{"formula": "pseudowollastonite-type BaGeO3", "sg": "C2/c, #15", "case": "point defect K_Ba, crystallographic site 4c, frac. coords. [0.25, 0.25, 0]", "xc": "r2SCAN with HSE06 band edges", "remark": "further charges may be stable", "no. of unpaired e⁻ (charge 0)": 1, "no. of unpaired e⁻ (charge -1)": 0.00}
{"formula": "Ba5Sn3 (112) surface", "sg": "I4/mcm, #140", "case": "Ba-terminated, with 2 Ba beneath", "xc": "r2SCAN", "work function [eV]": 2.19}